Simulation summary

Compound & Space group & System & Method & Remark & Zn 2p core-level shift relative to the perfect crystal [eV] & Initial-state component of the zinc 2p XPS chemical shift, referenced to the defect-free host [eV] & Final-state contribution to the Zn 2p core-level shift relative to the perfect crystal [eV] \\
\hline
ZnGaInO$_4$ & P2/m & $\mathrm{Ir_{Ga}}$, Ga and Zn ordered in rows, charge +2, atom: Zn with 5 O at 1.94 to 2.29 Å, 3.4 Å from the defect & r2SCAN ΔSCF & such values missed their lab check, which had only other elements & 0.90 & 1.13 & -0.23 \\